Simulation summary

Q: What does RPBE ΔSCF on r2SCAN+rVV10 geometries give for a Si atom (bonded to H and 3 N) of intact adsorbed SiH(NMe2)3 on bare Ir(111) surface (coverage 0.98 per nm²) (remark: not checked against measurements; at best metastable, as a reacted form is lower)?
A: The core-level Si 2p3/2 binding-energy shift (relative to Si bonded to H and 3 N in gaseous SiH(NMe2)3, after adding the adsorbate-free surface's work function) is 0.40 eV.

Task: estimate the r²SCAN result for N_{i} in Ti5Si3 (P6_3/mcm).
Answer: relaxation volume (192-site supercell) -2.5 Å³ and distance from the defect atom to the nearest Ti atom 2.15 Å

Q: What does RPBE give for interstitial nitrogen at the commensurate interface between Al3Sc(111) and the titanium-terminated TiN(111) surface (one solute atom per 0.87 nm², matched at 1:4 surface cells, rotated by 0°, TiN strained by -3.4% and -3.4%) (remark: not checked against measurements; an idealized interface, with no sites tried inside the TiN)?
A: The segregation energy from an interstitial site in bulk Al3Sc (negative if bound) (most stable site) is -0.91 eV.

Task: estimate the PBEsol (partly with r2SCAN force constants) + T-matrix and Boltzmann transport result for Mo_{Ga} in wurtzite GaN (charge +3, no free-carrier scattering, 1e20 defects/cm³, averaged over directions) (remark: the same calculation in r2SCAN missed its lab check on dopants that give free carriers; the defect's scattering is probably a little low; from a small supercell, whose images affect the defect strongly).
Answer: lattice thermal conductivity at 300 K (with only the defect's force-constant change) 119 W/(m K)

Q: What does DD-PBE0 on HSE06 geometries give for Ni_{i} in monoclinic HfO2 (P2_1/c) (charge +1, spin 1/2, about Ci symmetry, nucleus: Hf with 7 O at 2.08 to 2.24 Å and 1 Ni at 2.48 Å, 2.48 Å from the atom with the most spin, mean of 2 alike)?
A: The net spin on the atom (in its Voronoi cell) is -0.013 electrons.

Task: estimate the rev-vdW-DF2//r2SCAN+rVV10 result for the etch step (*Si)GeH3 + HCl(g) → *SiH + GeH3Cl(g) (HCl breaking the last Ge-Si back bond) on H-terminated Si(111) with one H per top-layer Si atom (1.15 nm² cell) (remark: r2SCAN+rVV10 missed its lab check on barriers).
Answer: activation barrier (from the adsorbed state) 1.54 eV, transition-state energy (relative to the separated reactants) 1.40 eV, reverse barrier (from the adsorbed products) 1.72 eV and overall barrier (largest rise from any state to a later one, desorption included) 1.54 eV

Task: estimate the r2SCAN+rVV10 result for single In atom on free-standing monolayer 1H-MoSe2 with a V_MoSe3 vacancy complex (one Mo and three neighbouring Se, cut from the upper face) (at the transition state for passing through).
Answer: height above the sheet's mid-plane -0.50 Å, Bader charge of In 0.62 e, Hirshfeld moment of In 0.03 μB, net spin moment 1 μB, shortest In-Se distance 2.62 Å and shortest In-Mo distance 2.81 Å

Task: estimate the DD-PBE0 on HSE06 geometries result for the N_{C}-O_{C} associate in 4H-SiC (P6_3mc) (4H polytype, charge 0, spin 1/2, on the hexagonal site of C and the quasi-cubic site of C, about Cs symmetry, nucleus: C with 4 Si at 1.89 to 1.91 Å, 3.4 Å from the atom with the most spin) (remark: this charge is never the stable one).
Answer: isotropic ¹³C hyperfine coupling a 13.4 MHz, axial ¹³C hyperfine coupling b (A∥ = a + 2b) 0.35 MHz and net spin on the atom (in its Voronoi cell) 0.003 electrons